## 4H-SiC (P63mc), N_C-F_i pair, 4H polytype, charge +1, spin 1/2, on the quasi-cubic site of C, about Cs symmetry, nucleus: C with 4 Si at 1.88 to 1.92 Å, 3.12 Å from the atom with the most spin, mean of 2 alike
HSE06 results
remark: this charge is never the stable one
isotropic ¹³C hyperfine coupling a: 3.38 MHz
axial ¹³C hyperfine coupling b (A∥ = a + 2b): 1.51 MHz
net spin on the atom (in its Voronoi cell): 0.011 electrons
net s spin on the atom (in its PAW sphere): 0.001 electrons
net p spin on the atom (in its PAW sphere): 0.006 electrons

## diamond (C), Cl_C defect, charge 0, spin 3/2, about C2v symmetry, nucleus: C with 4 C at 1.52 to 1.55 Å, 2.29 Å from the atom with the most spin, mean of 4 alike
r2SCAN on HSE06 geometries results
remark: the ground state is unsure; in a test radical the isotropic part was over 25% off the all-electron value
isotropic ¹³C hyperfine coupling a: 12.6 MHz
axial ¹³C hyperfine coupling b (A∥ = a + 2b): 1.01 MHz